Simulation summary

crystal; space group; method; mean electron mass [electron masses]
LiO4Cl; I-42m; MS2; 0.66
K2RuZnC6N6; Fm-3m; DFT-PBEsol; 0.67
CdMg3Se2STe; Cm; LAK; 0.25
ordered CsSnBr1.5ClI0.5; Amm2; DFT (r2SCAN); 0.20
ordered Mg0.75Zn0.25Se; I-42m; r2SCAN+rVV10+SOC; 0.19
Al7P2As3Sb2; R3m; DFT (r2SCAN); 0.35
Pb3HgSe3Te; R3m; r2SCAN+rVV10; 0.19
Cs2NaAlBr6; Fm-3m; DFT-PBEsol; 0.33
K2SBr6; Fm-3m; HLE17; 0.53
ZnTlAlS3Te; P1; rVV10; 0.18
ScGe2SbSe5; Cm; DFT (r2SCAN); 0.18
KLuRuH6; F-43m; r2SCAN+D3(BJ)-ATM; 0.70